First-principles data

Task: estimate the r2SCAN result for a single fluorine impurity atom in Ti5Si2C3 MAX phase.
Answer: C-site substitutional solution enthalpy of F -2.56 eV, C-site substitutional solution enthalpy of F at solute saturation 2.00 eV and misfit volume of substitutional fluorine on the carbon sublattice 0.7 Å3

Task: estimate the r2SCAN result for a single fluorine impurity atom in Hf4NbC5 (R-3m).
Answer: C-site substitutional solution enthalpy of F -3.37 eV, C-site substitutional solution enthalpy of F at solute saturation 1.23 eV and misfit volume of substitutional fluorine on the carbon sublattice 4.7 Å3

Task: estimate the r2SCAN result for a single fluorine impurity atom in hexagonal WC (P-6m2).
Answer: C-site substitutional solution enthalpy of F 0.17 eV, C-site substitutional solution enthalpy of F at solute saturation 3.54 eV and misfit volume of substitutional fluorine on the carbon sublattice 2.7 Å3

Task: estimate the r2SCAN result for a single fluorine impurity atom in ordered Hf1.5Zr0.5C (R-3m).
Answer: C-site substitutional solution enthalpy of F -3.00 eV, C-site substitutional solution enthalpy of F at solute saturation 2.07 eV and misfit volume of substitutional fluorine on the carbon sublattice -1.2 Å3